First-principles data

* LaPS4 (space group I41/acd), Mg-for-La substitution (Mg(La)), site at 0 0.25 0.38, multiplicity 8, Wyckoff letter a: r²SCAN+rVV10 with HSE06 band edges E_ZPL (electron capture, initial charge 0) 2.52 eV, Franck-Condon shift dFC for capture of an electron by a center of charge 0 0.57 eV, mean energy of the phonons coupled to electron capture by a center of charge 0 32 meV, lower bound on the Huang–Rhys factor S for electron capture in charge state 0 17.4, classical ΔEb for nonradiative electron capture at charge 0 1.70 eV, emission peak energy for radiative electron capture in charge state 0 1.96 eV